Simulation summary

PbMg(BO3)2 in R-3 / HSE06 / computed electronic band gap: 3.58 eV
schafarzikite-type ZnSb2O4 / HSE06 / computed electronic band gap: 3.63 eV